Within G0W0@r²SCAN, iridium(IV) sulfide (IrS2) (Pnma, #62) (on the r2SCAN structure) is found to have a calculated least direct gap of 1.11 eV. Experimentally, it has an optical gap of 0.9 eV (orthorhombic, polycrystal, p-type).